DFT (PBEsol) predicts that Sr₂RhAgN in P4/mmm has a cell volume per atom of 21.5 A^3/atom.